Calculated properties

crystal & symmetry & case & method & remark & result \\
\hline
otherwise H-covered Si(001)-2×1 & - & band of the bend of GeH bonded to Ge and two Si (2 modes per cell) at the reacting site after the step SiH4(g) → SiH3* + H* (at the two atoms of one dimer (bare Ge and bare Ge)), 2.4 nm² cell & DFT-PBEsol & not checked against measurements; the product may have lower forms; rough, from few k-points & IR band intensity per simulation cell (sum over both field directions parallel to the surface) 640 km/mol \\
the reaction Mo(CH2CHCHCH2)* + O* → Mo(CH2CHCCH2)* + OH* on Mo(110) & - & - & RPBE//rev-vdW-DF2 & this method puts whole depositions too far uphill; a bond is so stretched that an adsorbate may be little more than its pieces & reaction energy for separately adsorbed reactants and products 1.01 eV \\
zinc-blende gallium phosphide & - & Si_Ga-Va_Ga complex, minimum-energy geometry along the jump path & DFT-HSE06 & not checked against measurements & Ω_rel for q = -2 with E_F at the valence-band maximum -17.1 Å^3; relaxation volume for q = -2, E_F at the CBM -10.7 Å^3 \\
the reactant complex of the gas-phase reaction MoH2Cp2 + B(OH)(OSiH3)2 → MoH(OB(OSiH3)2)Cp2 + H2 & - & singlet; second reactant: a molecular model of boron's hydroxyl; surface modeled: silica & ωB97X-D3(BJ) & - & entropy difference ΔS vs. free reactants (298 K, 1 bar) -162.9 J/(mol K); Hirshfeld charge of the first reactant fragment 0.09 e \\
Ag(111) (clean surface) & - & ordered monolayer of the thiol C18H38S (R-SH → RS* + ½ H2, R = octadecyl), areal density 5.56 nm⁻², 2-molecule supercell & rev-vdW-DF2 & this kind of calculation missed its lab check; without the metal adatoms that real thiolates bind; such tilts were far too large & average inclination of the tails to the substrate normal 16.5 ° \\
gas-phase reaction Si(iBu)(NMe2)3 → SiH(NMe2)3 + Me2C=CH2 & - & - & r2SCAN-D4//PBE0-D3(BJ) & not checked against measurements & one-step activation enthalpy at 298 K 293.4 kJ mol⁻¹ \\
solid W(C11H11)(allyl)(CO)2 (C11H11 has SMILES Cc1ccc(C)[c-]2cccc12) & - & molecular solid, P21/c, 4 f.u. per primitive cell, assumed isostructural with the molybdenum analogue & rev-vdW-DF2 & - & mass per unit volume 2.057 g/cc; cell edge length parallel to the unique axis 13.604 angstrom \\
indium gallium zinc oxide (ZnInGaO4) & R3m & vanadium substitutional on In & DD-RSH-CAM & this method missed its lab check & maximum stable charge state 2 e; lowest stable net charge 0.00 e \\
rutile-structured TiO2 with 2 aluminum substituted for titanium and 1 missing oxygen atom per 16 formula units & - & (110) layer lattice-matched by strain to MoO2, lowest in energy of the arrangements tried, space group P1, parent rutile cell axes with a ≤ b, single domain under constant strain at 0 K & DFT (LDA) & the same calculation in r2SCAN+rVV10 missed its lab check; the rutile cell can't hold a distortion that may lower it; functionals disagree on whether it's polar; for one orientation of the dopants; the cell is polar, so this may be a frozen ferroelectric's response; undoped rutile TiO2 comes out much too soft & out-of-plane dielectric constant between fields of ±1 MV/cm 44.4; induced out-of-plane polarisation at a field of 1 MV/cm, in the stiffer sense 3.83 μC/cm2; ESD (1 MV/cm, field normal to film, stiffer sense) 1.90 J/cm³ \\
reaction [Fe(H2O)6]²⁺ + C3H2O4²⁻ ⇌ [Fe(C3H2O4)(H2O)4] + 2 H2O in aqueous solution & - & ligand, in any protonation state: malonate & ωB97M-V/SMD//B3LYP-D4 with 12 explicit outer waters & this method missed its lab check; the method's mean absolute error on like measurements is 1.8 log units & log₁₀ K_bind (25 °C) 5.0; standard Gibbs free energy of reaction at 25 °C -28.8 kJ mol⁻¹ \\
a-Si4O5N2 & - & reaction Si-O + NH3 → Si-NH2 + H-O of one molecule with one Si-O bond, at one 1.67 Å bond picked for a low transition state and for a low product, with the attacked Si bonded to 3 O and 1 N, and the leaving O to 2 Si at an angle of 91° to the bond, in the product & r2SCAN+rVV10 & a learned potential made the glass; other bonds change too & distance between the attacked Si and the leaving O 3.13 angstrom; interatomic distance from the attacked Si center to the N of the reacting molecule 1.74 angstrom; distance between the attacking molecule's nitrogen and the transferring hydrogen 3.40 angstrom; O(leaving)–H(transferred) distance 0.97 angstrom \\
indium zinc oxide (amorphous, 1 In per 5 Zn) & - & O atom (bonded to 4 Zn; 3.27 Å from the defect) (the lower in shift of 2 such) at an O vacancy (charge +2; the missing O was bonded to 4 Zn; nearest metals Zn at 1.9 Å, Zn at 2.3 Å, Zn at 2.3 Å, Zn at 2.6 Å and Zn at 3.1 Å) & DFT-r2SCAN & not checked against measurements; a learned potential made the glass; without the cell's charged background, about 0.2 eV higher per unit of positive charge; with the core hole its sign may differ & initial-state O 1s core-level shift (CLS) from the mean O binding energy in the defect-free film -0.28 eV; initial-state oxygen 1s core-electron binding energy minus that of the same atom without the defect -0.09 eV \\
cleavage of hydrogen from surface-bound (CH3)3CNH, with (CH3)3CN and H both staying adsorbed, on tetragonal WSi2(112) terminated by silicon & - & - & harmonic transition-state theory on optB88-vdW//rev-vdW-DF2 & the same calculation in rev-vdW-DF2 missed its lab check on barriers & 200 °C forward rate constant, log10(k/s⁻¹) -2.5; 300 °C forward rate constant, log10(k/s⁻¹) 0.1; 400 °C forward rate constant, log10(k/s⁻¹) 1.9; lg(k_rev/s⁻¹) at 300 °C, site-normalised, unit coverages -0.9 \\
beta-silicon carbide & - & Co_C center & DD-RSH-CAM & - & nearest-neighbor Co-Si distance (charge state -1) 2.16 angstrom; cobalt displacement from the lattice site in the -1 charge state 0.57 angstrom \\
reaction NH* + O* → OH* + N* on Ni/Si-terminated NiSi(010) (axes b < a < c) & - & - & harmonic transition-state theory on rev-vdW-DF2 & this method missed its lab check on barriers & log10(k_f/s⁻¹) at 200 °C, per site at unit coverages -2.3; log10(k_f/s⁻¹) at 300 °C, per site at unit coverages 0.4; log10(k_f/s⁻¹) at 400 °C, per site at unit coverages 2.3; lg(k_rev/s⁻¹) at 300 °C, site-normalised, unit coverages 5.2 \\
gas-phase dissociative electron attachment e⁻ + GaMe2(O2CH) → GaMe2 + O2CH⁻ & - & - & B2GP-PLYP-D3(BJ)//ωB97X-D3(BJ) & not checked against measurements & thermodynamic energy threshold E_thr at 0 K 1.64 eV \\
step in which adsorbed CH2CHCCH2 and adsorbed O react to give adsorbed CH2CHCCH and adsorbed OH on Rh(211) & - & - & harmonic transition-state theory on RPBE//rev-vdW-DF2 & - & log10(k_f/s⁻¹) at 200 °C, per site at unit coverages 2.0; log10(k_f/s⁻¹) at 300 °C, per site at unit coverages 3.9; log10(k_f/s⁻¹) at 400 °C, per site at unit coverages 5.2; lg(k_rev/s⁻¹) at 300 °C, site-normalised, unit coverages -1.2 \\
5-atom platinum nucleus on clean TiN(111) (Ti-terminated) & - & putative global minimum, unreacted with the surface & DFT-PBEsol & the same calculation in r2SCAN+rVV10 missed its lab check; includes a change of the slab's own moment; a larger cell may hold a lower, longer shape; the program warned about an electronic state; the slab's magnetism may be an artefact & E_b = (E_slab + n E_atom − E_cluster/slab)/n 7.53 eV \\
unsupported (001) nanosheet comprising 2 cationic layers of t-ZrO2 (P42/nmc) & - & indices in the a, b, c = 3.6, 3.6, 5.2 Å setting, adsorbate-free & r2SCAN+rVV10 & not checked against measurements & cation-plane spacing d(1–2), numbered from the outermost plane, mean of top and bottom 2.672 angstrom \\
gaseous ZrClBr⁺ & - & doublet, cation of: bromochlorozirconium & ωB97X-D3(BJ) & - & zero point energy (ZPE) 0.056 eV \\
isolated neutral Ge–Br atom pair & - & lowest state found, a positive value means Br is the positive end of the dipole & scalar-relativistic r2SCAN & - & dipole moment function μ(R) at R = 2 Å 0.42 D \\
IrAl (CsCl prototype), Σ3 (111)[1-10] symmetric tilt GB, N interstitial & - & 1 solute atom per 0.62 nm² & RPBE & not checked against measurements; the fracture surfaces are metastable & effect of solute on work of separation, per solute atom, Rice-Wang (positive = cohesion-enhancing, negative = embrittling), ground-state solute site on either fracture surface -0.44 eV \\
β-gallium oxide & - & Va_Ga center, Ga site type: 4 × O at mean 1.84 Å, spin polarization 1 μB at q = 0 and 2 μB at q = -1, metastable minimum used for q = 0 & DFT-HSE06 & one charge is never the lowest (negative U); may be a broken-symmetry spin state; the host also self-traps holes; such energies were too low in their lab check & E_em for hole capture at q = -1 (vertical, if radiative) 0.14 eV; optical ionization energy (vertical) for hole detrapping from charge 0 2.66 eV \\
HfZrO4 & Pc & Fe on Hf's site, polar orthorhombic phase, Hf and Zr in alternate (001) planes, charge -1, spin 5/2, about C1 symmetry & PBEsol on HSE06 geometries & - & spin population summed over all Fe atoms 4.05 electrons; spin population summed over all Hf atoms 0.03 electrons; spin population summed over all O atoms 0.88 electrons; spin population summed over all Zr atoms 0.05 electrons \\
amorphous SiO2 surface with a Si-CH3 density of 4.1 nm⁻² & - & inhibitor layer of aniline (bound by aniline → C6H6N* + H*, opening a bond of the surface), 1.45 nm² supercell & ωB97M-V//r2SCAN+rVV10 & r2SCAN+rVV10 missed its lab check on layers' densities and losses; one patch of a glass that a learned potential made; sensitive to the site; the slab may have a lower form; this layer may not form & differential reaction energy per molecule between coverages of 0 and 0.7 nm⁻² -1.32 eV; differential reaction energy per molecule between coverages of 0.7 and 1.4 nm⁻² -0.62 eV; differential reaction energy per molecule between coverages of 1.4 and 2.1 nm⁻² -0.66 eV; differential reaction energy per molecule between coverages of 2.1 and 2.8 nm⁻² -0.20 eV; differential reaction energy per molecule between coverages of 2.8 and 3.4 nm⁻² 0.40 eV \\
dissociative electron capture by gaseous SiHFClBr to give SiHFCl⁻ and atomic bromine & - & - & CCSD(T)//ωB97X-D3(BJ) & not checked against measurements & thermodynamic energy threshold E_thr at 0 K 2.04 eV \\
Be-substituted polar orthorhombic ZrO2 with Be on 9.38% of cation sites and 4.69% of the O sites vacant to compensate it & - & σ = 0, single SQS configuration, Zr29Be3O61 & DFT-r2SCAN & not checked against measurements; a more distorted form of the stress-free polar phase is lower & Hill-averaged bulk modulus 189 GPa; Hill-averaged shear modulus 83 GPa \\
a 3-atom Ag cluster on graphene & - & lowest form found, unreacted with the surface & DFT-PBEsol & the same calculation in r2SCAN+rVV10 missed its lab check; a cluster changed between flat and heaped in this method & cluster binding energy per atom vs. separated adatoms on the surface (positive = bound) 1.15 eV; single-atom removal energy, referenced to an isolated adatom on the surface 1.34 eV; E_form per atom (vs. bulk metal) 1.84 eV; E_b = (E_slab + n E_atom − E_cluster/slab)/n 1.25 eV \\
gaseous CoCl2(py) & - & name: dichloro(pyridine)cobalt & ωB97M-V//ωB97X-D3(BJ) & not checked against measurements & adiabatic ionization energy (AIE) 8.91 eV; vertical first electron affinity 1.30 eV; adiabatic electron affinity 1.43 eV; anion VDE 1.55 eV \\
adatom of hydrogen on the (111)-oriented iridium surface & - & 1.7 H atoms per nm², energetically preferred site & rev-vdW-DF2 & - & largest host-lattice atomic displacement u_max 0.08 angstrom; host-lattice distortion energy E_dist 0.04 eV \\
Y-doped, O-deficient tetragonal Hf0.5Zr0.5O2 (P42/nmc) with Y on 6.25% of cation sites and compensating vacancies on 1.56% of O sites & - & -3% biaxial strain relative to the polar phase's (111) plane, lowest-energy orientation for this phase, one Hf15Zr15Y2O63 SQS cell & HSE06 on r2SCAN+rVV10 geometries & not checked against measurements; the tetragonal cell is distorted, and is tetragonal only on average & calculated VBM–CBM gap (counting any defect levels) 5.5 eV \\
indium gallium oxide (amorphous, 1 In per 2 Ga) & - & O atom (bonded to 3 In and 1 Ga; to 2 In and 1 Ga without the defect; 3.57 Å from the defect) at an O vacancy (charge +2; the missing O was bonded to 1 In and 2 Ga; nearest metals Ga at 1.8 Å, Ga at 2.2 Å, In at 2.7 Å, Ga at 3.5 Å and Ga at 3.5 Å) & HSE06 on r2SCAN geometries & such values missed their lab check; a learned potential made the glass; includes a lasting rearrangement of the glass; the sign means little, as η is near 1 & C_Q(¹⁷O) -2.79 MHz \\